When MnAu5Al (P4/mmm) is calculated with HSE, the theoretical band gap Eg is 0.00 eV.
When tetragonal Ag4Ir5 (I4/mmm, no. 139) is calculated with GGA-PBEsol, the density of states within about 0.2 eV of the Fermi energy is 0.709 states/eV per atom.
When cubic SrFe7O12 (Im-3, no. 204) is calculated with MACE-MPA-0 (machine-learned potential) (remark: without LO-TO splitting), the top zone-centre optical mode is 489 1/cm.
We ran r²SCAN on trigonal germanium carbide (P3m1, no. 156) and found that its density of states within about 0.2 eV of the Fermi energy is 0.182 states/eV per atom.
When orthorhombic CuInGaTe4 (P222, no. 16) is calculated with r²SCAN, the mean atomic volume is 31.4 Å^3/atom.
When YWAs3 (P21/m) (-1.5% biaxial strain in the (001) plane) is calculated with WC, the reflectivity at 589 nm is 39.50 %, the refractive index n (λ = 589 nm) is 2.629, the absorption index k at 589 nm is 2.053, the refractive index n (λ = 193 nm) is 1.549 and the absorption index k at 193 nm is 1.706.
When trigonal Fe7Ni2 (P-3m1, no. 164) is calculated with GGA-PBEsol, the magnetic moment per atom is 2.14 μB/atom.
We ran PET-OMat-S (machine-learned potential) on monoclinic Sr2Mg2ZnGa3Si4 (Cm, no. 8) and found that its compression modulus is 50 GPa.
When O (P42/mnm) (at 8 GPa) is calculated with HSE06+D3, the largest local spin magnetic moment μ_spin is 0.830 μB and the median optical transition energy is 17.51 eV.
We ran HSE06+D3 on α-perfluoromethane (C2/c, no. 15) (pressurized to 1 GPa) (remark: doubtful: the pseudopotential, basis or grid may have caused an error) and found that its theoretical band gap Eg is 12.11 eV.
We ran PBEsol+D3 on C2H7N3S2 (P-1) (at 2 GPa) and found that its electron effective mass is 1.45 m_e.
We ran PET-OMat-S (machine-learned potential) on AgPO3 (R-3) and found that its compression modulus is 120 GPa.